Within r2SCAN+U, the neutral V_La defect in lanthanum nickel oxide La2Ni2O5 (C2/c, monoclinic) (La-rich) is found to have a change of net moment of 1 μB.